We ran PBE on VSSe in P-6m2 (on the lattice of NbSSe) and found that its calculated band gap is 0.00 eV.

When a two-dimensional crystal of GeSb₂S₄ (-0.5% equibiaxial in-plane strain) is calculated with PBE0@PBE, the calculated band gap is 1.22 eV.